r²SCAN gives EuInN in P4/nmm a T_lum (film thickness 10 nm) of 51 %.